DFT results

Crystal & Space group & System & Method & Remark & Result \\
\hline
P-doped Ge (Fd-3m, 3.4×10²⁰ cm⁻³, 0.781 at.% substitutional P) & - & periodically repeated neutral impurity with -43m point symmetry, at the pure host's r2SCAN lattice constants & r2SCAN & not checked against measurements & mean P nearest-neighbour bond length 2.433 Å; off-site displacement of the phosphorus atom 0.00 Å; mean bond distance between the atom to be replaced and its first neighbours in the perfect host crystal 2.458 Å \\
SiH$_{2}$I$_{2}$ adsorbate on a fluorinated α-Al$_{2}$O$_{3}$(0001) slab, 15.3 bridging F atoms/nm² & - & molecular adsorption, coverage 0.73 nm⁻² & r²SCAN+rVV10 & - & E$_{def}$(surface) 0.00 eV; molecular deformation energy on adsorption 0.00 eV; interaction energy of the strained adsorbate and surface in the distortion/interaction analysis -0.34 eV; non-local van der Waals contribution to the adsorption energy -0.27 eV; change in zero-point vibrational energy on adsorption 0.01 eV; highest harmonic wavenumber of the adsorbate 2274 cm-1 \\
one Hf atom filling a single Ta vacancy 4.0 Å beneath the Al-terminated (110) facet of Al$_{3}$Ta & - & - & r²SCAN+rVV10 on rescaled rev-vdW-DF2 geometries & the same calculation in rev-vdW-DF2 missed its lab check on pure metals & substitutional energy of Hf at the Ta site (μ_Hf and μ_Ta from the pure solids) -0.07 eV \\
HfSiO4 & I41/amd & vacancy of O, charge -3, spin 1/2, about Cs symmetry, nucleus: Hf with 7 O at 2.09 to 2.38 Å and 1 Hf at 3.06 Å, 3.06 Å from the atom with the most spin & DD-PBE0 on HSE06 geometries & hardly checked against measurements for such a metal; the state is in doubt; the orbital term is left out, and may be large; the isotropic part lacks core polarization & Hf-177 isotropic HFCC -21.6 MHz; ¹⁷⁷Hf anisotropic hyperfine parameter b (A∥ = a + 2b) -2.02 MHz \\
c-In$_{2}$O$_{3}$ & - & Y substitutional on In (Y$_{In}$), at the 24d position, 6 × O at ⟨d⟩ = 2.19 Å & DD-RSH-CAM & this charge state isn't settled & nearest-neighbour Y–O distance, charge state +2 2.18 Å; distance of the Y atom from the lattice site, charge +2 0.20 Å; nearest-neighbour Y–O distance, charge state 0 2.20 Å; distance of the Y atom from the lattice site, charge 0 0.02 Å \\
otherwise clean GaAs(001) with the β2(2×4) reconstruction & - & reaction PH2* → PH* + H* (decomposition of an adsorbed fragment; the group's H moves to a surface As atom that is three or more bonds from its site, and its P atom bonds to a surface Ga atom that is two bonds from its site) at a threefold atom at the trench's edge and the dimer atom that it bears (Ga-PH2 and As-H), surface cell area 2.55 nm² & ωB97M-V//r²SCAN+rVV10 & not checked against measurements & reaction energy 0.89 eV \\
bare TiN(100) & - & reaction [C4H9S]* + MoOCl4 → Cl* + [C4H9S]MoOCl3 at a full inhibitor layer of butanethiol (bound by BuSH → C4H9S* + ½ H2; 5.6 per nm²), 1.78 nm² cell & optB88-vdW//r²SCAN+rVV10 & not checked against measurements; from a constrained structure, not a true saddle; the products lie above the transition state; the reference layer relaxed to a lower form; the top may be a constrained point on the way into the layer & energy of the transition state with respect to the separated reactants 0.88 eV \\
bare Cu(111) & - & surface Cu atom (bonded to 9 Cu, and to C of the adsorbate; 0.1 Å above the adsorbate-free surface's top heavy atom; one of 2 alike) beside intact adsorbed W(CO)6, coverage 1.14 per nm² & PBEsol ΔSCF on r²SCAN+rVV10 geometries & its lab check passed, but had no case like this; at best metastable, as a reacted form is lower & Cu 2p3/2 core-level binding energy relative to E$_{F}$ (calibrated against one experimental peak) 933.38 eV; XPS chemical shift of Cu 2p3/2 from the substrate component 0.57 eV \\
gas-phase electron-impact dissociative ionization AlH$_{2}$I + e⁻ → H⁺ + AlHI + 2e⁻ & - & - & B2GP-PLYP-D3(BJ)//ωB97X-D3(BJ) & not checked against measurements & thermodynamic threshold (T = 0 K) 16.97 eV \\
aqueous cleavage of the B-O bond of B(OH)2-OPO(OH)2 (a cluster model of borophosphosilicate glass) by HF with H3O⁺ & - & 3 more waters included explicitly, 1 mol dm⁻³ etchant with its components already associated, proceeds associatively & LC-ωPBE-D3(BJ)/SMD//B3LYP-D4 & this method missed its lab check & G(reactant complex) − G(separated reactants) at 25 °C 3.5 kJ/mol; ΔG$_{TS1}$ relative to the sum of the isolated reactants (B–F bond making, T = 25 °C) 36.2 kJ/mol; Gibbs energy of the addition intermediate at 25 °C measured from the isolated reactants -10.7 kJ/mol; ΔG(isolated reactants → transition state 2) for cleavage of the B–O bond at 25 °C 14.9 kJ/mol; product-complex free energy at 25 °C, referenced to the free reactants -7.3 kJ/mol \\
doubly H-occupied O vacancy in amorphous indium gallium zinc oxide (In:Ga:Zn = 1:3:6) & - & average over sites & DD-PBE0 + transition-state theory with r²SCAN prefactors & a learned potential made the glass; not checked against measurements; a larger cell would probably lower r2SCAN's barrier at some sites & log10(Γ/s⁻¹) of the minimum-barrier 2 H(metal) → H$_{2}$ transition, q = 0, T = 100 °C -4.9; log10(Γ/s⁻¹) of the minimum-barrier 2 H(metal) → H$_{2}$ transition, q = 0, T = 250 °C 0.3; log10(Γ/s⁻¹) of the minimum-barrier 2 H(metal) → H$_{2}$ transition, q = 0, T = 400 °C 3.2 \\
gas-phase reaction CuEt → Cu + Et & - & - & a collision-limit estimate on r²SCAN-D4//PBE0-D3(BJ) & not checked against measurements & common logarithm of an upper bound on the high-pressure-limit rate constant in s⁻¹ at 200 °C -7.4; common logarithm of an upper bound on the high-pressure-limit rate constant in s⁻¹ at 300 °C -3.2; common logarithm of an upper bound on the high-pressure-limit rate constant in s⁻¹ at 400 °C -0.2 \\